Compound	Symmetry	System	Theory	Remark	Result
rhombohedral SnGe	No. 160	V(Sn)× defect (site 5 of 7), 42-atom supercell	HISS	-	average DOS within approximately ±0.4 eV of the Fermi level 0.155 states/eV per atom
orthorhombic Sr₂MnPt₇P₃	No. 22	S(P) defect (4-fold site), on 1 of 6 sublattice sites	MACE-MPA-0 (machine-learned potential)	-	energy of substitution 0.2 eV
rhombohedral AlGa	No. 166	V(Al)× defect, -1.5% biaxial strain in the (0001) plane (cubic {111}), 32-atom supercell	HISS	doubtful	average DOS within approximately ±0.4 eV of the Fermi level 0.277 states/eV per atom
hexagonal YAgAl	No. 189	-	HSE06 hybrid DFT	-	calculated bandgap 0.0 eV
(100) tetragonal MgLu₂Ge₂ surface	No. 127	slab thickness = 7.1 Å	DFT (PBEsol)	-	surface energy σ 1.5 J/m²
tetragonal V₂MnCo₉	No. 123	Fe(Co) defect (site 1 of 4), with 11.1% iron	PBEsol+DMFT	-	largest lasting magnetic moment of any d shell in the paramagnetic regime 1.375 μB; max. instantaneous d moment 2.423 μB
CuPN2	I-42d	Au substituting for P, 1 in 8	MACE-MPA-0 (machine-learned potential)	doubtful	energy of substitution 4.6 eV
hexagonal Ta₅C₂N₃	No. 187	-	r2SCAN meta-GGA	-	unit cell dimension a 2.984 Å; c 14.38 Å